DFT results

| compound | symmetry | method | remark | ΔHf [eV atom⁻¹] |
|---|---|---|---|---|
| LiZrIrSi | F-43m, cubic | MS2 | - | -0.7 |
| Nb3CuAu2Zn6 | Cmmm | BEEF-vdW | - | -0.1 |
| ordered Sr0.5Ca1.5Pt2Ga | C2, monoclinic | WC | doubtful: it includes the strain energy of another functional's geometry | -0.9 |
| Sr2CaRuO6 | I4/m | HSE06 | - | -2.2 |
| Ge2BiSbSe5 | Cm | PET-OMat-S (machine-learned potential) | - | -0.2 |
| ordered W0.5Mo0.5Te0.5Se1.5 | Pm, monoclinic | rev-vdW-DF2 | - | -0.4 |
| ordered Mg0.2Hg0.2Zn0.6Te | R3m, rhombohedral | PET-MAD-S 1.6 (machine-learned potential) | - | -0.6 |
| Cu2GaGe3 | P-4m2 | GAM | - | 0.1 |
| KPdS6Br | P312, trigonal | r2SCAN | doubtful: it relaxed to a cell whose proportions differ from the given one's by over 8% | 0.3 |
| L12 Pt3Pb | Pm-3m, cubic | WC | - | 0.0 |
| MgTl2SnS4 | I-42m, tetragonal | PET-OMAD-S (machine-learned potential) | - | -0.6 |
| NiCuP2 | P-3m1, trigonal | MS2 | doubtful: it includes the strain energy of another functional's geometry | -0.1 |
| Ba2CaS3 | P-3m1 | HSE06 | doubtful: it includes the strain energy of another functional's geometry | -2.3 |
| ordered Mg0.2Cd0.8Se | I-4m2, tetragonal | PBEsol | - | -0.7 |
| Ge2BiInSe5 | Cm, monoclinic | PBEsol | - | -0.3 |
| LuIn2Ga2N5 | Imm2 | r2SCAN+D3(BJ)-ATM+SOC | doubtful: it includes the strain energy of another functional's geometry | -0.6 |
| ordered CsSbS0.5Se1.5 | P1, triclinic | PET-OMAD-S (machine-learned potential) | - | -0.7 |
| CsSnI3 | I4/mcm, tetragonal | LDA | - | -1.3 |
| CsLuScF7 | Amm2, orthorhombic | SOGGA | - | -3.7 |
| VAl | Pmma | r2SCAN-L | - | -0.3 |
| ScB3N4 | P-4m2, tetragonal | PBEsol | - | -1.0 |
| Mg6AlIn | P4/mmm | r2SCAN | - | -0.1 |
| Ra2YBiO6 | C2/m, monoclinic | PBEsol | - | -2.5 |
| Pb3Se4 | C2/m, monoclinic | rVV10 | doubtful: it includes the strain energy of another functional's geometry | -0.3 |